DFT results

wurtzite AlN (space group P63mc), Hf on Al's site, charge 0, spin 1/2, about Cs symmetry, nucleus: Al with 4 N at 1.87 to 1.90 Å, 5.27 Å from the atom with the most spin by PBEsol on HSE06 geometries -> quadrupole coupling eQVzz/h of ²⁷Al 2.03 MHz, net spin on the atom (in its Voronoi cell) 0.008 electrons